{"compound": "perovskite SrHfO3 with 1 Al for Hf and 1 F for O in 8 formula units", "system": "lowest arrangement found, stress-free, space group P1, pseudocubic axes a ≤ b ≤ c", "method": "DFT (LDA)", "remark": "the same calculation in r2SCAN+rVV10 missed its lab check", "soft-mode frequency along c [cm-1]": 188, "soft-mode share of the ionic permittivity along c": 0.10}